Calculated properties

Crystal; Space group; Case; Functional; Calculated E_g (direct) [eV]
AsPdY; #62; (100) surface, 10.4 Å slab; HISS+SOC; 0.147